Q: What does HISS give for orthorhombic NiB in Cmcm (-4.5% strain along the [010] axis, no transverse cell relaxation)?
A: The density of states within about 0.2 eV of the Fermi level is 0.166 states/eV per atom, the mean Fermi velocity is 7.338 10⁵ m/s, the energy relative to the unstrained cell is 29.57 meV/atom and the uniaxial stress, positive in tension is -28.98 GPa.

Task: estimate the r2SCAN-L result for tetragonal AgYSn2 in P4/mmm.
Answer: density of states within about 0.2 eV of the Fermi level 0.440 states/eV per atom